Compound & Case & Functional & Remark & Result \\
\hline
amorphous mixed oxide of indium, gallium and zinc in the atomic proportions 2:3:1 & O atom (neighbours Ga at 1.81 Å (which has 4 O), Zn at 1.90 Å (4 O), Zn at 2.00 Å (3 O); 3.02 Å from the defect) at an O vacancy (charge 0; the missing O was bonded to 2 In, 1 Ga and 1 Zn; nearest metals Zn at 1.4 Å, In at 1.8 Å, In at 2.3 Å, Ga at 2.7 Å and Ga at 3.8 Å), 1 eV smearing, energy calibration from the experimental ZnO peak position & r2SCAN with half a core hole & not checked against measurements; a learned potential made the glass & peak cross-section of the O K-edge absorption (1st of 3 peaks) 1.28 Mb; peak cross-section of the O K-edge absorption (2nd of 3 peaks) 0.61 Mb; peak cross-section of the O K-edge absorption (3rd of 3 peaks) 0.53 Mb \\
amorphous In-Ga oxide (In:Ga = 2:1) & O atom (neighbours Ga at 1.88 Å (which has 5 O), Ga at 1.91 Å (5 O), In at 2.20 Å (6 O), In at 2.46 Å (6 O)), defect-free, quenched sample 7, 1 eV broadening, energy scale calibrated to ZnO's measured peak & LAK with a full core hole on r2SCAN geometries & not checked against measurements; a learned potential made the glass & peak cross-section of the O K-edge absorption (1st of 3 peaks) 1.21 Mb; peak cross-section of the O K-edge absorption (2nd of 3 peaks) 0.69 Mb; peak cross-section of the O K-edge absorption (3rd of 3 peaks) 0.62 Mb \\
amorphous Ga-Zn oxide (Ga:Zn = 2:1) & O atom (neighbours Ga at 1.81 Å (which has 4 O), Ga at 1.84 Å (5 O), Zn at 2.06 Å (4 O); 3.53 Å from the defect) at an O vacancy (charge 0; the missing O was bonded to 2 Ga and 1 Zn; nearest metals Ga at 1.4 Å, Ga at 1.6 Å, Zn at 2.4 Å, Ga at 3.1 Å and Ga at 3.3 Å), 1 eV broadening, energy scale calibrated to ZnO's measured peak & LAK with a full core hole on r2SCAN geometries & not checked against measurements; a learned potential made the glass & peak cross-section of the O K-edge absorption (1st of 4 peaks) 0.98 Mb; peak cross-section of the O K-edge absorption (2nd of 4 peaks) 0.64 Mb; peak cross-section of the O K-edge absorption (3rd of 4 peaks) 0.58 Mb; peak cross-section of the O K-edge absorption (4th of 4 peaks) 0.34 Mb \\
amorphous mixed oxide of indium, gallium and zinc in the atomic proportions 1:4:1 & O atom (neighbours Ga at 1.84 Å (which has 4 O), Ga at 1.95 Å (5 O), Ga at 2.06 Å (5 O); 3.13 Å from the defect) at an O vacancy (charge 0; the missing O was bonded to 1 In, 1 Ga and 1 Zn; nearest metals Ga at 1.5 Å, In at 1.6 Å, Zn at 2.2 Å, Ga at 3.3 Å and Ga at 3.6 Å), 1 eV smearing, energy calibration from the experimental ZnO peak position & LAK with a full core hole on r2SCAN geometries & not checked against measurements; a learned potential made the glass & peak cross-section of the O K-edge absorption (1st of 4 peaks) 1.41 Mb; peak cross-section of the O K-edge absorption (2nd of 4 peaks) 0.62 Mb; peak cross-section of the O K-edge absorption (3rd of 4 peaks) 0.68 Mb; peak cross-section of the O K-edge absorption (4th of 4 peaks) 0.45 Mb \\
a-InGaZnO4 obtained at a quenching rate of 3 K ps⁻¹ & O atom (neighbours Ga at 2.11 Å (which has 5 O), In at 2.16 Å (5 O), In at 2.18 Å (5 O), In at 2.20 Å (6 O); 3.09 Å from the defect) at an O vacancy (charge +2; the missing O was bonded to 1 Ga and 2 Zn; nearest metals Zn at 2.1 Å, Ga at 2.1 Å, Zn at 2.9 Å, In at 2.9 Å and Ga at 3.1 Å), 1 eV smearing, energy calibration from the experimental ZnO peak position & LAK with a full core hole on r2SCAN geometries & not checked against measurements; a learned potential made the glass; includes a lasting rearrangement of the glass & peak cross-section of the O K-edge absorption (1st of 4 peaks) 0.95 Mb; peak cross-section of the O K-edge absorption (2nd of 4 peaks) 0.90 Mb; peak cross-section of the O K-edge absorption (3rd of 4 peaks) 0.41 Mb; peak cross-section of the O K-edge absorption (4th of 4 peaks) 0.35 Mb \\
amorphous mixed oxide of indium, gallium and zinc in the atomic proportions 1:2:1 & O atom (neighbours Ga at 1.89 Å (which has 5 O), Ga at 1.89 Å (5 O), Zn at 1.98 Å (4 O)), undefected host, quenched structure no. 8, broadening width 1 eV, energies corrected to reproduce the experimental peak in ZnO & r2SCAN with a full core hole & not checked against measurements; a learned potential made the glass & peak cross-section of the O K-edge absorption (the only peak) 1.37 Mb \\
amorphous In-Zn oxide (In:Zn = 2:1) & O atom (neighbours In at 2.10 Å (which has 3 O), In at 2.10 Å (5 O), In at 2.24 Å (6 O); 2.3 Å from the defect) at an O vacancy (charge 0; the missing O was bonded to 4 In; nearest metals In at 1.4 Å, In at 2.0 Å, In at 2.4 Å, In at 2.8 Å and Zn at 3.7 Å), 1 eV broadening, energy scale calibrated to ZnO's measured peak & LAK with a full core hole on r2SCAN geometries & not checked against measurements; a learned potential made the glass & peak cross-section of the O K-edge absorption (1st of 5 peaks) 0.74 Mb; peak cross-section of the O K-edge absorption (2nd of 5 peaks) 0.81 Mb; peak cross-section of the O K-edge absorption (3rd of 5 peaks) 0.66 Mb; peak cross-section of the O K-edge absorption (4th of 5 peaks) 0.44 Mb; peak cross-section of the O K-edge absorption (5th of 5 peaks) 0.46 Mb \\
amorphous mixed oxide of indium, gallium and zinc in the atomic proportions 1:1:2 & O atom (neighbours Zn at 1.88 Å (which has 3 O), In at 2.12 Å (5 O), In at 2.19 Å (5 O); 2.44 Å from the defect) at an O vacancy (charge +2; the missing O was bonded to 1 In and 3 Zn; nearest metals In at 2.1 Å, Zn at 2.3 Å, Zn at 2.5 Å, Zn at 2.8 Å and Ga at 3.4 Å), 1 eV smearing, energy calibration from the experimental ZnO peak position & LAK with a full core hole on r2SCAN geometries & not checked against measurements; a learned potential made the glass & peak cross-section of the O K-edge absorption (1st of 3 peaks) 1.04 Mb; peak cross-section of the O K-edge absorption (2nd of 3 peaks) 0.62 Mb; peak cross-section of the O K-edge absorption (3rd of 3 peaks) 0.62 Mb \\
amorphous ternary oxide containing indium and gallium in a mole ratio of 1 to 2 & mean spectrum of 8 random O atoms, undefected host, quenched structure no. 2, broadening width 1 eV, energies corrected to reproduce the experimental peak in ZnO & LAK with a full core hole on r2SCAN geometries & not checked against measurements; a learned potential made the glass & peak cross-section of the O K-edge absorption (the only peak) 0.89 Mb \\
amorphous ternary oxide containing gallium and zinc in a mole ratio of 1 to 1 & O atom (neighbours Ga at 1.82 Å (which has 4 O), Ga at 1.93 Å (5 O), Zn at 1.97 Å (4 O)), undefected host, quenched structure no. 6, broadening width 1 eV, energies corrected to reproduce the experimental peak in ZnO & LAK with a full core hole on r2SCAN geometries & not checked against measurements; a learned potential made the glass & peak cross-section of the O K-edge absorption (1st of 4 peaks) 0.96 Mb; peak cross-section of the O K-edge absorption (2nd of 4 peaks) 0.86 Mb; peak cross-section of the O K-edge absorption (3rd of 4 peaks) 0.80 Mb; peak cross-section of the O K-edge absorption (4th of 4 peaks) 0.50 Mb \\
amorphous In-Zn oxide (In:Zn = 1:5) & O atom (neighbours Zn at 1.97 Å (which has 4 O), Zn at 2.03 Å (5 O), In at 2.21 Å (6 O), In at 2.22 Å (6 O); 3.74 Å from the defect) at an O vacancy (charge +2; the missing O was bonded to 3 In; nearest metals In at 2.1 Å, In at 2.3 Å, In at 2.9 Å, Zn at 2.9 Å and Zn at 3.1 Å), 1 eV broadening, energy scale calibrated to ZnO's measured peak & r2SCAN with half a core hole & not checked against measurements; a learned potential made the glass; includes a lasting rearrangement of the glass & peak cross-section of the O K-edge absorption (1st of 4 peaks) 0.99 Mb; peak cross-section of the O K-edge absorption (2nd of 4 peaks) 1.07 Mb; peak cross-section of the O K-edge absorption (3rd of 4 peaks) 1.15 Mb; peak cross-section of the O K-edge absorption (4th of 4 peaks) 0.40 Mb \\
amorphous ternary oxide containing indium and gallium in a mole ratio of 1 to 1 & O atom (neighbours In at 2.01 Å (which has 5 O), In at 2.04 Å (5 O), In at 2.22 Å (6 O)), undefected host, quenched structure no. 7, broadening width 1 eV, energies corrected to reproduce the experimental peak in ZnO & r2SCAN with half a core hole & not checked against measurements; a learned potential made the glass & peak cross-section of the O K-edge absorption (1st of 3 peaks) 0.89 Mb; peak cross-section of the O K-edge absorption (2nd of 3 peaks) 0.85 Mb; peak cross-section of the O K-edge absorption (3rd of 3 peaks) 0.54 Mb \\
amorphous mixed oxide of indium, gallium and zinc in the atomic proportions 2:2:1 & O atom (neighbours Ga at 1.86 Å (which has 4 O), Ga at 1.90 Å (5 O), In at 2.14 Å (6 O)), undefected host, quenched structure no. 6, broadening width 1 eV, energies corrected to reproduce the experimental peak in ZnO & r2SCAN with a full core hole & not checked against measurements; a learned potential made the glass & peak cross-section of the O K-edge absorption (1st of 3 peaks) 1.12 Mb; peak cross-section of the O K-edge absorption (2nd of 3 peaks) 0.84 Mb; peak cross-section of the O K-edge absorption (3rd of 3 peaks) 0.40 Mb \\
amorphous ternary oxide containing indium and zinc in a mole ratio of 1 to 3 & O atom (neighbours Zn at 1.92 Å (which has 4 O), Zn at 1.98 Å (4 O), In at 2.05 Å (6 O), In at 2.10 Å (5 O)), undefected host, quenched structure no. 5, broadening width 1 eV, energies corrected to reproduce the experimental peak in ZnO & r2SCAN with half a core hole & not checked against measurements; a learned potential made the glass & peak cross-section of the O K-edge absorption (1st of 4 peaks) 0.94 Mb; peak cross-section of the O K-edge absorption (2nd of 4 peaks) 0.76 Mb; peak cross-section of the O K-edge absorption (3rd of 4 peaks) 0.91 Mb; peak cross-section of the O K-edge absorption (4th of 4 peaks) 0.47 Mb \\
amorphous ternary oxide containing indium and gallium in a mole ratio of 1 to 5 & O atom (neighbours Ga at 1.89 Å (which has 4 O), Ga at 1.95 Å (5 O), In at 2.31 Å (6 O), In at 2.57 Å (6 O)), undefected host, quenched structure no. 7, broadening width 1 eV, energies corrected to reproduce the experimental peak in ZnO & r2SCAN with half a core hole & not checked against measurements; a learned potential made the glass & peak cross-section of the O K-edge absorption (1st of 3 peaks) 1.15 Mb; peak cross-section of the O K-edge absorption (2nd of 3 peaks) 0.94 Mb; peak cross-section of the O K-edge absorption (3rd of 3 peaks) 0.46 Mb \\
amorphous In-Ga-Zn oxide (In:Ga:Zn = 2:1:3) & O atom (neighbours Zn at 1.95 Å (which has 4 O), Zn at 1.98 Å (4 O), Zn at 1.98 Å (4 O), Zn at 2.04 Å (4 O)), defect-free, quenched sample 4, 1 eV broadening, energy scale calibrated to ZnO's measured peak & LAK with a full core hole on r2SCAN geometries & not checked against measurements; a learned potential made the glass & peak cross-section of the O K-edge absorption (1st of 2 peaks) 1.09 Mb; peak cross-section of the O K-edge absorption (2nd of 2 peaks) 0.40 Mb \\